DFT results

Ca3Ni7Si2 in C2/m | PBEsol | a: 8.863 Å | lattice constant b: 5.123 Å | unit-cell parameter c: 8.130 Å
Mg2NiS4 in Cmmm | r2SCAN | E_form: -1.03 eV per atom
tetragonal ZnGa2S4 in P-42m, substitutional phosphorus on the sulfur site, site fraction 1/16 | SevenNet-l3i5+D3(BJ) (machine-learned potential) | ΔE_sub: 1.86 eV
orthorhombic In4N2PSb in Amm2, substitutional ruthenium on the antimony site, site fraction 1/4 | vdW-DF2 (remark: doubtful: it includes the strain energy of another functional's geometry) | ΔE_sub: 0.49 eV
tetragonal Cs3KS2 in P-4m2, neutral cesium monovacancy (site 1 of 3), 24-atom host supercell, chemical potentials taken from the elemental phases | PET-OMat-S (machine-learned potential) | ΔE_f: 1.62 eV
wurtzite InN in P63mc, Mn substituting for In, 12.5% Mn | r²SCAN+rVV10 | net spin magnetization integrated over the cell: 3.984 μ_B | largest on-site spin moment: 3.518 μ_B
corundum-type V2O3 in R-3c | AM05 (remark: doubtful: it includes the strain energy of another functional's geometry) | E_form: -2.30 eV per atom; vs expt.: formation enthalpy -1218.8 kJ/mol (hexagonal, 298 K)
monoclinic Rb4HCl2Br in P2/m, neutral chlorine monovacancy (site 2 of 2), 32-atom host supercell, chemical potentials taken from the elemental phases | PET-OMat-S (machine-learned potential) | ΔE_f: 4.35 eV
orthorhombic Ti4Ni2P3(010) surface in Amm2, 5.4-Å-thick slab | PBEsol | surface energy: 2.50 J m-2
monoclinic TiSbSe4 in C2/m, 2D form, 2L | r²SCAN+rVV10 | work function φ: 5.73 eV
CoPd in R-3m, (0001) surface, 8.4 Å film | PBEsol+DMFT | highest long-lived on-site d-electron moment in the paramagnetic (PM) phase: 1.311 μ_B | largest instantaneous d-shell magnetic moment: 1.805 μ_B | m*/m_band: 2.922
cubic WO3, substitutional manganese on the tungsten site, site fraction 1/8 | PBEsol+SOC | net spin magnetization integrated over the cell: 4.975 μ_B | largest on-site spin moment: 2.405 μ_B | magnitude of the largest atomic orbital magnetic moment: 0.047 μ_B
RuAgCu2, (11-20) film, about 8 Å thick, with Pt for the outermost Ag | HSE06 | calculated bandgap: 0.00 eV
cubic Nb6MoRu in Pm-3 | AM05 | average DOS within approximately ±0.4 eV of the Fermi level: 1.002 states/eV per atom
orthorhombic La3Mn2N5(100) surface in Immm, 7.2-Å-thick slab | BEEF-vdW (remark: not the ground state) | work function φ: 3.09 eV
IrIn2BiO8 in Cmmm, (010) surface, 10.4 Å film | HSE06 (remark: not the ground state) | ionisation energy: 7.12 eV